Calculated properties

According to r²SCAN+rVV10, ScInS2 (R-3m) has a density of 4.17 g/cm³ and a cohesive energy per atom of 4.77 eV/atom.

According to HSE, AgLi3S6Se2Y4 (#166) has a theoretical bandgap energy of 2.55 eV.

At the r²SCAN level, Sc2FeCo5Si2 (P4/mbm) shows a cell volume per atom of 13.1 Å³ per atom.

According to HSEsol, In2SeS2 (I41md) has a theoretical lowest direct bandgap of 2.68 eV, a theoretical Eg (with SOC) of 2.62 eV, a density of 4.08 g/cm³ and a decomposition energy (negative if stable) of 44 meV atom⁻¹.

At the r²SCAN+rVV10 level, AlAuTe2 (#122) shows a bulk elastic modulus of 59 GPa.

According to r²SCAN, Au2IrPd6Zn9 (#65) has a ΔEf of -0.47 eV/atom.

According to r²SCAN, AgTeO3 (P21/m) has a theoretical bandgap energy of 1.72 eV.

At the r²SCAN level, angelellite (As2Fe4O11) shows a Js of 0.00 T and a lowest energy among non-FM spin configurations, referenced to FM of -211 meV per magnetic atom.

According to HSE, N2SiZn (#115) has a theoretical lowest direct bandgap of 4.12 eV, a density of 4.95 g/cm³ and a decomposition energy (negative if stable) of 108 meV atom⁻¹.

At the r²SCAN+rVV10 level, Sr2Pd (R-3m) shows a magnetization M of 0.00 μB per atom.

At the r²SCAN level, F3Y (0001) (#165) shows a valence band maximum below the vacuum level of 9.24 eV.

According to r²SCAN+rVV10, Nb5S8 (#12) has a modulus of rigidity of 39 GPa and an elastic modulus (E) of 97 GPa.

At the r²SCAN level, Ti2Au2C (R-3m) shows a modulus of rigidity of 58 GPa and an elastic modulus (E) of 154 GPa.

According to GGA-PBEsol, BaMgPd (#129) has a cell volume per atom of 26.9 Å³ per atom.

According to HSEsol, AgAl7BiCu15Ga8Te32 (#81) has a ΔEf of -0.41 eV/atom.

According to r²SCAN, Ag3NbS4 (#215) has a cell volume per atom of 27.7 Å³ per atom.